Compound & Functional & Remark & Thermodynamic threshold (T = 0 K) [eV] \\
\hline
the gas-phase ion-pair formation e⁻ + AlHF2 → AlHF⁺ + F⁻ + e⁻ & CCSD(T)//ωB97X-D3(BJ) & not checked against measurements & 11.19 \\
gas-phase negative ion formation via e⁻ + MoO$_{2}$F$_{2}$ → MoOF$_{2}$ + O⁻ & PBE0-D3(BJ)//ωB97X-D3(BJ) & not checked against measurements & 4.78 \\
reaction W(N$_{2}$)(g) + e⁻ → W⁻(g) + N$_{2}$⁺(g) + e⁻ & PBE0-D3(BJ)//ωB97X-D3(BJ) & not checked against measurements; includes a large, rough spin-orbit shift; a ground state's spin is unsure & 15.50 \\
gas-phase electron-impact dissociative ionization e + GaCl(PH$_{3}$) → GaCl⁺ + PH$_{3}$ + 2e & r2SCAN-D4//ωB97X-D3(BJ) & not checked against measurements & 9.99 \\
dissociative electron ionisation of an isolated POCl$_{2}$ molecule giving neutral POCl, Cl⁺ and 2 outgoing electrons & CCSD(T)//ωB97X-D3(BJ) & not checked against measurements & 14.44 \\
gas-phase dissociative electron attachment e⁻ + Hf(MeCp)2Me(OMe) → Hf(MeCp)2Me + OCH3⁻ & ωB97M-V//ωB97X-D3(BJ) & not checked against measurements & 3.16 \\
gas-phase electron-impact dissociative ionization e + GaCl(NH$_{2}$)$_{2}$ → GaCl(NH$_{2}$)⁺ + NH$_{2}$ + 2e & PBE0-D3(BJ)//ωB97X-D3(BJ) & not checked against measurements & 11.10 \\
TaCl$_{2}$Br$_{2}$⁺ formation from gas-phase TaCl$_{3}$Br$_{2}$ (e⁻ + TaCl$_{3}$Br$_{2}$ → TaCl$_{2}$Br$_{2}$⁺ + Cl + 2e⁻) & r2SCAN-D4//ωB97X-D3(BJ) & not checked against measurements & 10.61 \\
dissociative electron ionisation of an isolated HOI molecule giving neutral OH, I⁺ and 2 outgoing electrons & r2SCAN-D4//ωB97X-D3(BJ) & not checked against measurements & 12.32 \\
gas-phase dissociative electron attachment e⁻ + SiCl2(SMe2) → SiCl2⁻ + Me2S & PBE0-D3(BJ)//ωB97X-D3(BJ) & not checked against measurements & -0.42 \\
the gas-phase dissociative electron attachment e⁻ + TiCl(NH2) → Ti(NH2) + Cl⁻ & CCSD(T)//ωB97X-D3(BJ) & not checked against measurements & 1.65 \\
gas-phase dissociative electron attachment e⁻ + SiMe(OH)2 → SiMe(OH) + OH⁻ & ωB97M-V//ωB97X-D3(BJ) & not checked against measurements & 2.06 \\